First-principles data

Calculations on Sc4Hf3Zr3Co4 [P-1] with LDA yield a density of states within about 0.4 eV of the Fermi level of 1.165 states/eV per atom.